formula & case & theory & remark & partial charge of the reacting O atom at the transition state from Bader analysis [e] & partial charge of the reacting Mo atom at the transition state from Bader analysis [e] & partial charge of the reacting C atom at the transition state from Bader analysis [e] \\
\hline
a-SiO$_2$ (4.1 Si-CH$_3$/nm²) & reaction Mo(CO)6 → Mo(CO)5* + CO, 1.45 nm² surface unit cell & r²SCAN+rVV10 & one patch of a glass that a learned potential made; the slab may have a lower form & -1.68 & 1.43 & 1.17 \\